DFT results

β-silicon carbide by DFT (PBEsol) -> ω_max(Γ) of the simulation cell 812.6 cm-1, alloy formation energy referenced to the Fd-3m phases of carbon and silicon -271.8 meV/atom
GaTaC2(11-20) (space group R3m), 6.9 Å film by DFT (PBE) -> nearest-neighbor distance averaged over all atoms 1.997 Å, height difference between the highest and lowest nuclei in the film 5.324 Å, min. internuclear distance 1.941 Å
ordered Ge0.3Si0.7 (space group Imm2), neutral Si-on-Ge antisite defect (site 1 of 2), 30-atom cell, Si-rich by SevenNet-0 (machine-learned potential) -> formation energy E_f 0.01 eV
Sc3TaO7 (space group C2221) by DFT (r2SCAN) -> enthalpy of formation -3.59 eV per atom
InGa2Al3As5P (space group Cm) by PW91 (remark: doubtful: it includes the strain energy of another functional's geometry) -> alloy formation enthalpy from the Cm parent compounds InGa2Al3P6 and InGa2Al3As6 2.592 meV/atom
HfCo, slab cut parallel to the (110) plane, about 9 Å thick, with Ga for the outermost Hf by DFT (PBEsol) -> mean density of states in a window of roughly ±0.2 eV centred on E_F 0.737 states/eV per atom, electron spin polarization in an energy window around E_F -16.18 %, largest atomic spin magnetic moment 0.775 μB
Bi2Sb2S3Te3 (space group Cm) by PBE+D3(BJ) -> unit-cell parameter a 15.09 Å, cell length b 4.068 Å, cell length c 9.121 Å
ordered In0.75Al0.25As (space group Pmm2), neutral Al-on-In antisite defect (site 1 of 2), 32-atom cell, from the pure elements by PET-OMat-S (machine-learned potential) -> formation energy E_f -0.42 eV
NbSiC2 (space group P63mc) by DFT (r2SCAN) -> mean density of states in a window of roughly ±0.4 eV centred on E_F 0.368 states/eV per atom
tricobalt tetrasulfide (Co3S4) (space group I4_1/amd) by AM05 -> mean density of states in a window of roughly ±0.4 eV centred on E_F 0.598 states/eV per atom
InAlO3(11-20) (space group R3c), 7.7 Å film by DFT (PBE) -> E_vac − E_CBM 4.73 eV
RuNi2Si6(100) (space group I4/mmm), 5.8 Å film by DFT (PBE) -> mean density of states in a window of roughly ±0.2 eV centred on E_F 0.461 states/eV per atom